Computed values

[r2SCAN] rhombohedral Fe3Co [No. 166]: total magnetic moment per atom = 2.45 Bohr magnetons per atom [expt.: Fe3Co (phase not stated): saturation moment per atom 2.5 μB (approximate peak value of Fe-Co alloys near this composition)]
[r2SCAN+U] orthorhombic CoWBO6 [No. 33]: total magnetic moment per atom = 0.00 Bohr magnetons per atom
[r2SCAN] orthorhombic BaFe2GeSe6 [No. 23]: total magnetic moment per atom = 0.00 Bohr magnetons per atom
[r2SCAN+U] monoclinic ZnFeO(PO4) [No. 15]: total magnetic moment per atom = 0.00 Bohr magnetons per atom
[r2SCAN+rVV10] GeMoSe5 [P21]: total magnetic moment per atom = 0.00 Bohr magnetons per atom
[r2SCAN+rVV10] monoclinic TiSe2S [No. 11]: total magnetic moment per atom = 0.00 Bohr magnetons per atom
[r2SCAN+rVV10] orthorhombic InGa3Se6 [No. 36]: total magnetic moment per atom = 0.00 Bohr magnetons per atom
[r2SCAN] hexagonal V5Si3 (remark: the magnetic order is undecided): total magnetic moment per atom = 0.24 Bohr magnetons per atom
[r2SCAN] monoclinic Sr3BiO5 [No. 14]: total magnetic moment per atom = 0.00 Bohr magnetons per atom
[r2SCAN] cubic Sc3In: total magnetic moment per atom = 0.47 Bohr magnetons per atom [expt.: Sc3In (P63/mmc): saturation moment per atom 0.03 μB]
[r2SCAN+rVV10] CaSn2Se4F2 [R-3m]: total magnetic moment per atom = 0.00 Bohr magnetons per atom
[r2SCAN] tetragonal HfFeCo2 [No. 123]: total magnetic moment per atom = 1.38 Bohr magnetons per atom
[r2SCAN+rVV10] monoclinic Zn3AlAs3 [No. 12]: total magnetic moment per atom = 0.00 Bohr magnetons per atom
[r2SCAN+rVV10] monoclinic FeGa2S5 [No. 13] (remark: the magnetic order is undecided): total magnetic moment per atom = 0.00 Bohr magnetons per atom
[r2SCAN] monoclinic ZrGe2N4 [No. 11]: total magnetic moment per atom = 0.00 Bohr magnetons per atom
[r2SCAN+rVV10] rhombohedral InBS3 [No. 155]: total magnetic moment per atom = 0.00 Bohr magnetons per atom